Task: estimate the r²SCAN result for a neutral Cu interstitial in wurtzite MgO [P63mc] (48-atom cell, O-rich).
Answer: formation enthalpy 5.6 eV

Task: estimate the r²SCAN result for the point defect V$_{Si}$[0] (site 4 of 6) in Si$_{6}$Ge$_{5}$Sn [P3m1, No. 156] (relative to the pure elements, supercell of 36 atoms) (remark: doubtful: it includes the strain energy of another functional's geometry).
Answer: formation enthalpy 3.4 eV

Task: estimate the PET-OMAD-S (machine-learned potential) result for a neutral Si vacancy (site 2 of 2) in NbSi2C3 [P3m1] (24-atom cell, from the pure elements).
Answer: formation enthalpy 6.1 eV

Q: What does PET-OMat-S (machine-learned potential) give for the point defect Ga$_{i}$[0] in GaAlAs$_{2}$ [R3m, No. 160] (relative to the pure elements, supercell of 32 atoms)?
A: The formation enthalpy is 2.7 eV.